DFT results

cubic CrMn2Ge [F-43m] by r²SCAN -> interband ε2 (3 eV) 12, interband ε2 (5 eV) 11
monoclinic ordered La3AsSe1.5S0.5 [C2/m] by r2SCAN+rVV10 -> quadrupole coupling size (S) 1.12 MHz, highest NQR line (S) 0.571 MHz
hexagonal IrGe [P6_3/mmc] by r²SCAN -> field gradient Vzz (Ge) 2.57 ×10²¹ V/m², field gradient's asymmetry (Ge) 0.00, quadrupole coupling size (Ge) 12.2 MHz, highest NQR line (Ge) 2.03 MHz
C14H10ClN3S2 [P21] by r2SCAN+rVV10 -> electron density of states mass 7.4 m_e, effective density of conduction states at 300 K 5.1e+20 per cm³, distance to the next conduction band 0.00 eV, hole mass 10 m_e, hole density of states mass 11 m_e, effective density of valence states at 300 K 9.8e+20 per cm³
hexagonal Sn3Ti5S [P6_3/mcm] by r²SCAN -> bulk modulus 121 GPa
tetragonal Mn2ScYSi2 [P4mm] by r²SCAN -> volume 18.1 Å³ per atom
ScMnC2 [P63/mmc] by r²SCAN -> field gradient Vzz (Sc) -0.28 ×10²¹ V/m², field gradient's asymmetry (Sc) 0.65, quadrupole coupling size (Sc) 1.48 MHz, highest NQR line (Sc) 0.303 MHz, field gradient Vzz (Mn) 0.81 ×10²¹ V/m², field gradient's asymmetry (Mn) 0.45
orthorhombic ordered Zr0.75Ti0.25 [Imm2] by r²SCAN -> states at the Fermi level per eV per atom of its element (Zr 4d) 0.79, states at the Fermi level per eV per atom of its element (Ti 3d) 0.98
tetragonal TiFeCu6Se8 [P-42m] by r²SCAN -> nearest neighbours (Fe–Se) 2.36 Å, nearest neighbours (Cu–Se) 2.39 Å, nearest neighbours (Ti–Se) 2.42 Å
orthorhombic ZnH4P2O4 [Pmma] by r2SCAN+rVV10 -> bulk over shear modulus 2.52, longitudinal sound speed 4.40 km/s, transverse sound speed 2.24 km/s, mean sound speed 2.51 km/s, Debye temperature 334 K, minimum lattice thermal conductivity 0.99 W/(m K)
monoclinic Ho2LaNa3Te6 [C2/m] by r2SCAN+rVV10 (remark: 4f levels left out) -> calculated least direct gap 2.08 eV, calculated band gap with spin-orbit coupling 1.31 eV, calculated least direct gap with spin-orbit coupling 1.95 eV
orthorhombic Cu3PtY4 [Pmm2] by r²SCAN -> mean Bader charge (Y) 1.57 e, mean Bader charge (Pt) -2.09 e, mean Bader charge (Cu) -1.40 e
orthorhombic MnSbS3 [Pnma] by HSE -> calculated least direct gap 0.63 eV
double perovskite UCoSr2O6 by r2SCAN+U -> mean Bader basin volume (Sr) 16.4 Å³, mean Bader basin volume (Co) 9.3 Å³, mean Bader basin volume (U) 13.8 Å³, mean Bader basin volume (O) 13.8 Å³
tetragonal MnMo3V4 [P4/mmm] by r²SCAN -> Neel temperature 1200 K, mean field temperature 2150 K, Curie Weiss temperature -2850 K, magnon bandwidth 836 meV, fastest magnon speed 130 km/s, slowest magnon speed 57 km/s
NbV2P [Cmcm] by r²SCAN -> elastic constant (C44) 111 GPa, elastic constant (C55) 127 GPa, elastic constant (C66) 124 GPa
KPuCl6 [C2/m] by r2SCAN+rVV10 shifted to the HSE06 gap -> refractive index at 589 nm (nearly perpendicular to the bc plane) 1.93, refractive index at 589 nm (at 9° from c) 2.24, refractive index at 589 nm (along b) 2.36
tetragonal CuNi2Fe [I4/mmm] by r²SCAN -> nearest neighbours (Fe–Ni) 2.47 Å, nearest neighbours (Ni–Cu) 2.47 Å
orthorhombic Ag2SO4 by r²SCAN -> elastic constant (C11) 79.4 GPa, elastic constant (C12) 55.0 GPa, elastic constant (C13) 65.9 GPa, elastic constant (C22) 70.3 GPa, elastic constant (C23) 69.8 GPa, elastic constant (C33) 129 GPa
YHfPt4Si2 [Amm2] by r²SCAN -> mean Bader basin volume (Y) 13.2 Å³, mean Bader basin volume (Hf) 13.2 Å³, mean Bader basin volume (Pt) 21.0 Å³, mean Bader basin volume (Si) 10.9 Å³
monoclinic CuGeO3 [C2/m] by r2SCAN+rVV10 shifted to the HSE06 gap -> refractive index at long wavelengths 1.91, electronic permittivity 3.64, refractive index at 589 nm 1.95, birefringence at long wavelengths 0.184, birefringence at 589 nm 0.212, Abbe number 31 [measured: CuGeO3 (Pmma): electronic permittivity 3.5 (along x, axis labelled x in source)]
CaAcAsH2 [Cmcm] by r²SCAN -> electrons per atom (filled shells, Ac 6d) 1.9, electrons per atom (filled shells, Ac 5f) 0.4, band centre from the valence band top (filled shells, Ac 5f) -2.93 eV, electrons per atom (filled shells, As 4s) 1.6, band centre from the valence band top (filled shells, As 4s) -10.02 eV, electrons per atom (filled shells, As 4p) 4.4
trigonal NbTaMgO6 [P-31c] by r²SCAN -> field gradient Vzz (Mg) 0.26 ×10²¹ V/m², field gradient's asymmetry (Mg) 0.00, quadrupole coupling size (Mg) 1.23 MHz, highest NQR line (Mg) 0.369 MHz, field gradient Vzz (Ta) 14.4 ×10²¹ V/m², field gradient's asymmetry (Ta) 0.00
orthorhombic Al2MgSr6 [Immm] by r²SCAN -> elastic constant (C11) 33.6 GPa, elastic constant (C12) 12.7 GPa, elastic constant (C13) 7.9 GPa, elastic constant (C22) 33.5 GPa, elastic constant (C23) 12.5 GPa, elastic constant (C33) 41.7 GPa
triclinic Ga3Ru2La2 [P-1] by r²SCAN -> states at the Fermi level per eV per atom of its element (La 5d) 0.41, states at the Fermi level per eV per atom of its element (La 4f) 0.072, states at the Fermi level per eV per atom of its element (Ru 4d) 0.55, states at the Fermi level per eV per atom of its element (Ga 4s) 0.036, states at the Fermi level per eV per atom of its element (Ga 4p) 0.30
tetragonal AlBa2O3F [P4/nmm] by r²SCAN -> nearest neighbours (Al–O) 1.81 Å, nearest neighbours (Ba–O) 2.66 Å, nearest neighbours (Ba–F) 2.81 Å
tetragonal Zn4LaCa3 [P4/mmm] by r²SCAN (remark: metallic, and in good metals electrons carry most of the heat) -> bulk over shear modulus 1.52, longitudinal sound speed 4.16 km/s, transverse sound speed 2.47 km/s, mean sound speed 2.73 km/s, Debye temperature 278 K, minimum lattice thermal conductivity 0.59 W/(m K)
trigonal Sn2SrRa3O6 [P-3m1], Mössbauer signal from 119Sn nuclei by r²SCAN -> isomer shift against CaSnO3 or SnO2 (Sn) 1.79 mm/s, quadrupole splitting (Sn) 2.05 mm/s, field gradient Vzz (Sn) -24.8 ×10²¹ V/m², field gradient's asymmetry (Sn) 0.00
hexagonal Al3RhCa3Si2 [P-62m] by r²SCAN -> colour CIELAB (L*) 75, colour CIELAB (a*) -2, colour CIELAB (b*) 4, colour CIELAB (C*) 5
tetragonal Ga5RuMg4 [I4mm] by r²SCAN -> interband ε2 (0.5 eV) 28, interband ε2 (0.75 eV) 34, interband ε2 (1 eV) 43, interband ε2 (1.25 eV) 54, interband ε2 (1.5 eV) 49, interband ε2 (2 eV) 31
monoclinic AgSr6N [C2/m] by r2SCAN+rVV10 -> elastic constant (C44) 9.1 GPa, elastic constant (C55) 9.8 GPa, elastic constant (C66) 7.6 GPa, elastic constant (C15) -0.9 GPa, elastic constant (C25) 1.6 GPa, elastic constant (C35) -0.2 GPa
hexagonal GaHf4C2Se [P-6m2] by r²SCAN -> states at the Fermi level 0.18 per eV per atom